DFT results

calcium oxide, spin-unpolarized by DFT-r2SCAN => calculated min. direct gap 4.58 eV [expt.: CaO (NaCl structure, Fm-3m): smallest direct gap = 6.88 eV (2 K, at X)]
Sr16PbSn7O32 (P2/m) by r2SCANh => atomic volume 14.9 Å³/atom
ScS (P63/mmc), (10-10) surface by DFT-r2SCAN => DFT-r2SCAN adsorption energy of atomic hydrogen -1.08 eV, E_ads of NH2 (r2SCAN) -2.05 eV, difference in adsorption energy (H minus NH2) at the r2SCAN level 0.97 eV
ordered ZnBeSe1.5S0.5 (C2) by DFT-r2SCAN => crystal density 4.57 g/cm^3, decomposition energy ΔEd (compound minus competing phases) 36 meV atom⁻¹, cohesive energy 3.56 eV atom⁻¹
LuScC (R3) by DFT-r2SCAN => atomic volume 18.7 Å³/atom
Cd2SF2 (P42/nmc) by DFT-HSE06 => calculated bandgap 2.24 eV
La6SnGe2S14 (P3), interstitial H by the study of a defect (r2SCAN, against HSE06's band edges) => mid-gap defect formation energy in the most favourable chemical-potential limit 1.17 eV
W3Mo3Ge2Si10 (P4mm) by DFT-r2SCAN => magnetic moment 0.00 Bohr magnetons per atom